Computed values

r2SCAN molecular dynamics gives the recoil ejection of SiF2 from the surface of α-quartz SiO2(0001) with 9.7 F per nm² (kick along the outward normal to the group SiF2 as a whole, which has 2 Si-O bonds to the surface and whose Si lies 1.29 Å below the highest atom, 1.44 nm² cell at 0 K, one trajectory after a recoil of 17.83 eV, the departing fragment being the kicked atoms with any ligands that hung on them, less any that have broken away) (remark: may be off, as the trajectory didn't conserve energy well) a Δz(t = 235.35 fs) of the outgoing fragment of 3.50 angstrom, a Δz(t = 295.35 fs) of the outgoing fragment of 4.00 angstrom and a Δz(t = 361.56 fs) of the outgoing fragment of 4.52 angstrom.

r2SCAN meta-GGA gives an O atom (bonded to 2 In and 2 Ga; 3.66 Å from the defect) at an O vacancy (charge 0; the missing O was bonded to 3 In and 1 Ga; nearest metals Ga at 1.6 Å, In at 2.0 Å, In at 2.6 Å, In at 2.6 Å and In at 3.6 Å) in amorphous In-Ga-Zn oxide (In:Ga:Zn = 3:2:1) (remark: such values missed their lab check; a learned potential made the glass) a ¹⁷O C_Q of 1.81 MHz and a quadrupolar asymmetry of 0.19.

rev-vdW-DF2//r2SCAN+rVV10 predicts that GaN (101̄0) slab with every top Ga bonded to one OH and every top N to one H, plus 6.1 adsorbed HCl per nm² (surface area of 0.99 nm² per cell) (remark: a rebuilt layer, which a real surface needn't reach) has a change in the vacuum level from the unmodified surface, with potentials aligned deep in the slab of 1.10 eV.

HSE06 on r2SCAN geometries predicts that an O atom (bonded to 2 In and 1 Ga; 3.77 Å from the defect) at an O vacancy (charge 0; the missing O was bonded to 2 In and 1 Ga; nearest metals In at 1.8 Å, Ga at 1.8 Å, In at 2.5 Å, Ga at 3.6 Å and Ga at 3.6 Å) in a-InGaO (In:Ga = 1:2) (remark: such values missed their lab check; a learned potential made the glass) has a ¹⁷O C_Q of 4.50 MHz.

optB88-vdW//rev-vdW-DF2 gives Co(tmeda)(C2H4)Cl adsorbed on Co(0001) (tmeda: tetramethylethylenediamine) (remark: the same calculation in rev-vdW-DF2 missed its lab check; a bond is so stretched that an adsorbate may be little more than its pieces; some starts fell apart, so it may be short-lived) a formation energy E_f with respect to solid cobalt and gaseous CH₄, NH₃, HCl and H₂ of 5.08 eV.

rev-vdW-DF2 gives the surface reaction CH₃CH(CH₃)OH_ads → CH₃CH(CH₂)OH_ads + H_ads on Mo(110) with 2.9 × 10¹⁴ cm⁻² of preadsorbed (CH₃)₃CN (in-plane cell area 1.75 nm²) (remark: this method missed its lab check on clean surfaces' barriers; the clean surface's cell may differ in width) a ΔETS relative to the clean surface (gas-phase reference for both) of 0.65 eV.

PBEsol (partly with r2SCAN force constants) + T-matrix and Boltzmann transport gives Bi(Si) in β-Si₃N₄ (charge state -1, off-site Bi (interstitial–vacancy-like), free-carrier scattering neglected, defect concentration 1×10²⁰ cm⁻³, directionally averaged) (remark: the same calculation in r2SCAN missed its lab check on dopants that give free carriers; the defect's scattering is probably a little low; this method makes the pure crystal's conductivity far too high) a κ_lat at 300 K with the defect modeled as a pure force-constant perturbation of 71.8 W/m·K.

HSE06 hybrid DFT gives interstitial O near the orthorhombic HfO₂(100)/amorphous SiO₂ interface (0.1 Å into the orthorhombic HfO2 from interface 1, bonded to 1 Hf + 1 O at charge +1, bonded to 1 Hf + 1 Si at charge -2, Fermi level at the VBM of orthorhombic HfO2, against O2 molecules) (remark: one site in one model; not checked against measurements) an E^f (q = +1) of -0.81 eV, an E^f (q = 0) of 0.94 eV, an E^f (q = -1) of 3.75 eV and an E^f (q = -2) of 5.28 eV.

r2SCAN+rVV10 on rev-vdW-DF2 geometries predicts that an ordered monolayer of the phosphonic acid C12H27O3P (R-PO(OH)2 → RPO3H* + ½ H2, R = dodecyl) on bare WC(0001), ending in W (3.9 molecules per nm², 2 per cell) (remark: not checked against measurements) has a per-molecule reaction energy ΔEr (from the uncoated surface and gaseous reactant, ΔEr < 0 favorable) of -3.71 eV and a work function Φ of the uncoated substrate of 5.15 eV.

r2SCAN+rVV10 on rescaled r2SCAN geometries gives Clᵢ diffusion in TaB₂ (No. 191) (remark: not checked against measurements; the real crystal is probably full of vacancies, unlike this ideal one; the small cell strains the interstitial, raising its energy; the small cell strains the saddle, raising its energy) a migration barrier for 3D diffusion without ZPE correction of 1.07 eV and a 3D diffusion barrier with r2SCAN zero-point correction of 1.05 eV.

RPBE//r2SCAN+rVV10 gives the etch step (*Ge)Ge(OH)3 + H2O(g) → *GeH + Ge(OH)4(g) (H2O breaking the last Ge-Ge back bond; once the site has reacted with 2 H2O) on (111) surface of germanium with every outermost atom terminated by a single hydrogen atom (simulation cell of 1.25 nm²) (remark: not checked against measurements) an initial-state adsorption energy Ead (negative for binding) of -0.19 eV.

transition-state theory on RPBE with r2SCAN+rVV10's prefactor predicts that an isolated Fe adatom at the A-type step (square microfacet) of Ir(111) (remark: the same calculation in r2SCAN+rVV10 missed its lab check on barriers) has a per-path rate constant for interlayer hopping down the step at 25 °C of 1.3e+06 s⁻¹, a per-path rate constant for interlayer hopping down the step at 100 °C of 2.4e+07 s⁻¹, a per-path rate constant for interlayer hopping down the step at 250 °C of 6.9e+08 s⁻¹ and a per-path rate constant for interlayer hopping down the step at 400 °C of 4.4e+09 s⁻¹.

ωB97M-V//ωB97X-D3(BJ) predicts that gaseous CrO2(OiPr)2 (name: diisopropoxodioxochromium) has a ΔE for anion relaxation from the neutral equilibrium structure of -0.74 eV.

r2SCAN+rVV10 predicts that the reaction O-H* + SnI4 → O-SnI3* + HI (first ligand exchange) on hydroxylated monoclinic HfO2(-111), with 2.3 terminal OH and 2.3 bridging OH per nm² (1.31 nm² cell) has a length of the new tin–oxygen bond in the reaction product of 2.35 angstrom.

HSE06 hybrid DFT predicts that a Si vacancy near the SiO₂/4H-SiC(11̄00) interface (in 4H-SiC at 1.0 Å from interface 1, a (3C, 1O)-coordinated site) (remark: one site in one model; the defect moves or rebonds away from this site; includes a wider rearrangement of the stack; this method missed its lab check; includes rebonding) has a vertical charge transition level (charge +2 to +1) above the valence-band maximum of 4H-SiC of 1.75 eV, a Franck-Condon relaxation energy in charge state +1 after the vertical transition from +2 of 0.85 eV, a vertical charge transition level (charge +1 to +2) above the valence-band maximum of 4H-SiC of 0.17 eV, a Franck-Condon relaxation energy in charge state +2 after the vertical transition from +1 of 0.72 eV and a ΔQ between the relaxed geometries of charge states +2 and +1 of 11.6 amu^½ Å.

DFT (PBEsol) predicts that a single Ni adatom on Ti(0001) under 3% of biaxial compression (remark: the same calculation in r2SCAN+rVV10 missed its lab check on metal adatoms; probably depends on the cell's size; the program warned about an electronic state; the clean slab's structure differs between functionals) has an adsorption energy relative to the free atom (negative = bound) of -5.683 eV.